Task: estimate the r²SCAN result for the (0 0 1) facet of La4TiV4O15 in C2/c (remark: perhaps lowered by a distortion).
Answer: surface formation energy 1.33 J m⁻²

Q: What does r²SCAN give for the (10-12) facet of tungsten phosphide (WP) in P63/mmc?
A: The surface formation energy is 1.53 J m⁻².

Task: estimate the r2SCAN+rVV10 result for the (120) surface of PbNb2O6 in Amm2.
Answer: surface formation energy 1.09 J m⁻²

Q: What does r²SCAN give for the (1 1 -3) facet of Hf2TiNb3O9N3 in P21?
A: The surface formation energy is 1.32 J m⁻².

Task: estimate the r²SCAN result for the (1 2 0) facet of WOI4 in I4/m.
Answer: surface formation energy 0.07 J m⁻²

Q: What does r²SCAN give for the (01-12) facet of Mg6GaSi2 in P-3m1?
A: The surface formation energy is 0.81 J m⁻².

Q: What does r²SCAN give for the (10-10) facet of Cs3Ag in P-6m2?
A: The surface formation energy is 0.11 J m⁻².

Q: What does r²SCAN give for the (01-13) facet of CaBiTe4 in P-3m1?
A: The surface formation energy is 0.32 J m⁻².